First-principles data

[PBEsol ΔSCF on r²SCAN+rVV10 geometries] aminated monoclinic HfO2(001), with 3.8 bridging NH2 and 3.8 bridging OH per nm², O atom (in C5HF6O2; bonded to C, and to Hf of the surface) of reacted hexafluoroacetylacetone (enol) (split into C5HF6O2 (on Hf) and H (on O)), coverage 0.95 per nm² (remark: its lab check passed, but had no case like this; the surface is metastable, as it has a lower form; other products may be lower): O 1s core ionization energy (relative to the vacuum level of the surface with no adsorbate, calibrated using one experimental peak) = 536.40 eV, ΔE_B(O 1s) relative to the substrate line = 1.59 eV
[PBEsol ΔSCF on r²SCAN+rVV10 geometries] monoclinic ZrO₂(-111) hydroxylated to 4.5 bridged OH groups/nm², surface O atom (bonded to Zr, and to B of the adsorbate; accepting an H bond from O; 0.3 Å above the adsorbate-free surface's top heavy atom) beside the adsorbed product of the step O-H* + BCl3 → O-BCl2* + HCl, coverage 0.75 per nm² (remark: its lab check passed, but had no case like this; the product may have lower forms): O 1s core ionization energy (relative to the vacuum level of the surface with no adsorbate, calibrated using one experimental peak) = 534.99 eV, ΔE_B(O 1s) relative to the substrate line = 0.16 eV
[r²SCAN ΔSCF on r²SCAN+rVV10 geometries] adsorbate-free Ir (111) facet, O atom (bonded to C and Ir, and to Ir of the surface; one of 3 alike) of intact adsorbed Ir(acac)3, coverage 0.63 per nm² (remark: its lab check passed, but had no case like this): binding energy of the O 1s photoemission line (zero at the Fermi level, calibrated using one measured line) = 531.23 eV
[r²SCAN ΔSCF on r²SCAN+rVV10 geometries] β-Si₃N₄(0001) slab terminated by 6.0 OH and 6.0 NH per square nanometer of surface, surface O atom (bonded to Si, and to Si of the adsorbate; accepting an H bond from N; level with the adsorbate-free surface's top heavy atom) beside intact adsorbed Si2Cl6, coverage 0.67 per nm² (remark: its lab check passed, but had no case like this; the surface is metastable, as it has a lower form; partly dissociated, with a bond stretched by over 18%; a bond of the surface opens): O 1s core ionization energy (relative to the vacuum level of the surface with no adsorbate, calibrated using one experimental peak) = 537.67 eV
[r²SCAN ΔSCF on r²SCAN+rVV10 geometries] hydroxylated wz-ZnO(0001) (5.6 μ-OH nm⁻²), O atom (bonded to H and C, and to Zn of the surface; donating an H bond to O) of intact adsorbed iPrOH, coverage 0.92 per nm² (remark: the slab has an unscreened polarization field; the slab's own field lowers the top's lines by roughly 0.2 eV against the substrate's; at best metastable, as a reacted form is lower; a bond of the surface opens): O 1s core ionization energy (relative to the vacuum level of the surface with no adsorbate, calibrated using one experimental peak) = 535.31 eV, ΔE_B(O 1s) relative to the substrate line = 2.03 eV, O 1s CLS in the initial-state approximation, relative to the substrate peak = 0.82 eV
[r²SCAN ΔSCF on r²SCAN+rVV10 geometries] amorphous Al2O3 with 7.2 OH per nm², surface O atom (bonded to H and 2 Al; donating an H bond to O; 2.5 Å below the adsorbate-free surface's top heavy atom) beside the adsorbed product of the step O-H* + TiCl4 → O-TiCl3* + HCl, coverage 0.90 per nm² (remark: its lab check passed, but had no case like this; one small patch, and a learned potential made the glass; the surface is metastable, as it has a lower form; the product may have lower forms): O 1s core ionization energy (relative to the vacuum level of the surface with no adsorbate, calibrated using one experimental peak) = 537.69 eV, ΔE_B(O 1s) relative to the substrate line = 1.65 eV, O 1s CLS in the initial-state approximation, relative to the substrate peak = 1.20 eV, final-state contribution to the O 1s core-level shift relative to the substrate peak = 0.45 eV
[HSE06 ΔSCF on r²SCAN+rVV10 geometries] a-InGaZnO₄ (6.9 OH/nm²), surface O atom (bonded to Zn and Ga, and to Ta of the adsorbate; 0.6 Å below the adsorbate-free surface's top heavy atom) beside the adsorbed product of the step O-Ta(NMe2)4* + H2O → O-Ta(NMe2)3(OH)* + HNMe2 (earlier: Ta(NMe2)5 binds at O-H and loses NMe2 as HNMe2), coverage 0.86 per nm² (remark: its lab check passed, but had no case like this; one small patch, and a learned potential made the glass; the surface is metastable, as it has a lower form; the product may have lower forms): O 1s core ionization energy (relative to the vacuum level of the surface with no adsorbate, calibrated using one experimental peak) = 534.85 eV, ΔE_B(O 1s) relative to the substrate line = 0.31 eV
[PBEsol ΔSCF on r²SCAN+rVV10 geometries] bare cubic TaN(100), distorted, O atom (bonded to C and Al, and to Ta of the surface) of intact adsorbed AlMe2(OiPr), coverage 0.65 per nm² (remark: its lab check passed, but had no case like this; the thin slab distorts; the surface is metastable, as it has a lower form; the slab is probably too thin, so it may be 0.4 eV off): binding energy of the O 1s photoemission line (zero at the Fermi level, calibrated using one measured line) = 532.74 eV
[HSE06 ΔSCF on r²SCAN+rVV10 geometries] α-cristobalite SiO₂(101) surface with 4.9 single silanol groups per nm², O atom (in C12H21O5Ti; bonded to O and C; one of 2 alike) of the adsorbed product of the step O-Ti(C5Me5)(OMe)2* + O3 → O-Ti(OMe)2(C5Me5O3)* (earlier: Ti(C5Me5)(OMe)3 binds at O-H and loses OMe as MeOH), coverage 0.61 per nm² (remark: its lab check passed, but had no case like this; the product may have lower forms; less sure, as electrons probably drifted into a level that the hole pulls down): O 1s core ionization energy (relative to the vacuum level of the surface with no adsorbate, calibrated using one experimental peak) = 538.97 eV, ΔE_B(O 1s) relative to the substrate line = 1.02 eV
[PBEsol ΔSCF on r²SCAN+rVV10 geometries] bare Co(0001), O atom (bonded to C, and to 2 Co of the surface) of intact adsorbed tricarbonyl(1,3-cyclohexadiene)ruthenium, coverage 1.19 per nm² (remark: its lab check passed, but had no case like this): binding energy of the O 1s photoemission line (zero at the Fermi level, calibrated using one measured line) = 531.64 eV
[r²SCAN ΔSCF on r²SCAN+rVV10 geometries] hydroxylated (0001) surface of hexagonal La₂O₃ with 10.0 OH groups per nm², O atom (in C6H17N2OZr; bonded to H and Zr, and to La of the surface; accepting an H bond from O) of the adsorbed product of the step O-Zr(NEtMe)3* + H2O → O-Zr(NEtMe)2(OH)* + HNEtMe (earlier: Zr(NEtMe)4 binds at O-H and loses NEtMe as HNEtMe), coverage 0.83 per nm² (remark: its lab check passed, but had no case like this; one of several forms of this termination; the surface is metastable, as it has a lower form; the product may have lower forms; a little less sure, as it converged slowly): O 1s core ionization energy (relative to the vacuum level of the surface with no adsorbate, calibrated using one experimental peak) = 535.05 eV
[PBEsol ΔSCF on r²SCAN+rVV10 geometries] hydroxylated anatase TiO₂(001) surface (4.7 terminal OH/nm²), surface O atom (bonded to 2 Ti, and to Mo of the adsorbate; 0.9 Å below the adsorbate-free surface's top heavy atom) beside intact adsorbed MoF6, coverage 0.78 per nm² (remark: its lab check passed, but had no case like this; the real surface's full reconstruction is left out; at best metastable, as a reacted form is lower): O 1s core ionization energy (relative to the vacuum level of the surface with no adsorbate, calibrated using one experimental peak) = 536.96 eV, ΔE_B(O 1s) relative to the substrate line = 1.27 eV
[PBEsol ΔSCF on r²SCAN+rVV10 geometries] AlN(10-10) with 1 ML of OH on Al and 1 ML of H on N (1 ML = one per top-layer atom of that element), surface O atom (bonded to H and Al, and to In of the adsorbate; donating an H bond to O; level with the adsorbate-free surface's top heavy atom) beside the adsorbed product of the step O-H* + InMe3 → O-InMe2* + CH4, coverage 1.08 per nm² (remark: its lab check passed, but had no case like this; the surface is metastable, as it has a lower form; the product may have lower forms): O 1s core ionization energy (relative to the vacuum level of the surface with no adsorbate, calibrated using one experimental peak) = 536.89 eV
[PBEsol ΔSCF on r²SCAN+rVV10 geometries] bixbyite-phase In₂O₃(111) after hydroxylation, with 3.4 OH/nm² in bridging positions, surface O atom (bonded to H and In, and to In of the adsorbate; 0.8 Å above the adsorbate-free surface's top heavy atom) beside the adsorbed product of the step O-InMe2* + H2O2 → O-InMe(OMe)* + H2O (earlier: InMe3 binds at O-H and loses Me as CH4), coverage 0.56 per nm² (remark: its lab check passed, but had no case like this; the product may have lower forms): O 1s core ionization energy (relative to the vacuum level of the surface with no adsorbate, calibrated using one experimental peak) = 535.94 eV, ΔE_B(O 1s) relative to the substrate line = 1.89 eV
[PBEsol ΔSCF on r²SCAN+rVV10 geometries] a-Ta₂O₅ (4.7 OH/nm²), surface O atom (bonded to Ta, and to Ta of the adsorbate; 0.1 Å below the adsorbate-free surface's top heavy atom; one of 2 alike) beside the adsorbed product of the step O-H* + O-TaCl4* → (O)2TaCl3* + HCl (earlier: TaCl5 binds at O-H and loses Cl as HCl), coverage 0.79 per nm² (remark: its lab check passed, but had no case like this; one small patch, and a learned potential made the glass; the surface is metastable, as it has a lower form; the product may have lower forms): O 1s core ionization energy (relative to the vacuum level of the surface with no adsorbate, calibrated using one experimental peak) = 534.74 eV, ΔE_B(O 1s) relative to the substrate line = -0.60 eV
[PBEsol ΔSCF on r²SCAN+rVV10 geometries] Mo(110) surface with a 1/2 ML (2×1) oxygen overlayer in threefold sites, surface O atom (bonded to 3 Mo, and to W of the adsorbate; 0.2 Å above the adsorbate-free surface's top heavy atom) beside intact adsorbed WCl5, coverage 0.89 per nm² (remark: its lab check passed, but had no case like this; partly dissociated, with a bond stretched by over 18%; at best metastable, as a reacted form is lower): binding energy of the O 1s photoemission line (zero at the Fermi level, calibrated using one measured line) = 531.35 eV
[PBEsol ΔSCF on r²SCAN+rVV10 geometries] adsorbate-free Ru (0001) facet, O atom (bonded to C, and to Ru of the surface) of intact adsorbed Ru(acac)3, coverage 0.63 per nm² (remark: its lab check passed, but had no case like this; partly dissociated, with a bond stretched by over 18%): binding energy of the O 1s photoemission line (zero at the Fermi level, calibrated using one measured line) = 530.75 eV
[HSE06 ΔSCF on r²SCAN+rVV10 geometries] uncovered (100) face of Si₀.₅Ge₀.₅, reconstructed into asymmetric dimers with primitive (2×2) periodicity, O atom (bonded to O, and to Ge of the surface) of intact adsorbed O2, coverage 0.82 per nm² (remark: one random arrangement of the alloy; at best metastable, as a reacted form is lower; less sure, as electrons probably drifted into a level that the hole pulls down): O 1s core ionization energy (relative to the vacuum level of the surface with no adsorbate, calibrated using one experimental peak) = 536.00 eV
[r²SCAN ΔSCF on r²SCAN+rVV10 geometries] bare (010) face of beta-Ga₂O₃, surface O atom (bonded to 2 Ga, and to Hf of the adsorbate; 0.1 Å below the adsorbate-free surface's top heavy atom) beside intact adsorbed HfCl4, coverage 0.73 per nm² (remark: its lab check passed, but had no case like this; the surface is metastable, as it has a lower form; at best metastable, as a reacted form is lower; a bond of the surface opens): O 1s core ionization energy (relative to the vacuum level of the surface with no adsorbate, calibrated using one experimental peak) = 536.78 eV, ΔE_B(O 1s) relative to the substrate line = 0.44 eV, O 1s CLS in the initial-state approximation, relative to the substrate peak = 0.56 eV, final-state contribution to the O 1s core-level shift relative to the substrate peak = -0.12 eV